DFT results

Within PET-MAD-S 1.6 (machine-learned potential), the (100) surface of Cs2RuO2Cl4 (I4/mmm) (14.5 Å film) is found to have a surface energy of 0.13 J/m².

The (11-20) surface of Fe (P6/mmm) (5.7 Å film) was studied in MEAM (force field), where its surface energy equals 2.15 J/m². When Fe (phase not stated) is measured, the mean surface energy is 1.95 J/m² (solid-vapor surface).

Within MEAM (force field), the (111) face of cubic chromium (Cr) (Pm-3n, no. 223) (t_film = 5.5 Å) is found to have a surface energy of 2.15 J/m². When Cr (bcc, Im-3m) is measured, the mean surface energy is 2.2 J/m².

The (100) face of orthorhombic barium zincate (BaZnO2) (Pna21, no. 33) (t_film = 9.5 Å) was studied in DFT-r2SCAN, where its surface energy equals 0.52 J/m².

a (110)-oriented cubic PdAgZn2 surface (Fm-3m, no. 225) (t_film = 10.8 Å) was studied in DFT-HSE06 (remark: doubtful: it includes the strain energy of another functional's geometry), where its surface energy equals 1.01 J/m².

Within DFT-PBEsol, the (100) surface of Cs3AuGe4 (Pmmn) (14.2 Å film) is found to have a surface energy of 0.27 J/m².

a (11-20)-oriented hexagonal KScO2 surface (P63/mmc, no. 194) (t_film = 6.4 Å) was studied in SG4 (remark: doubtful: it includes the strain energy of another functional's geometry), where its surface energy equals 0.85 J/m².

Within DFT-r2SCAN, a (10-10)-oriented hexagonal SrPd2Ga surface (P63/mmc, no. 194) (t_film = 7.5 Å) is found to have a surface energy of 1.18 J/m².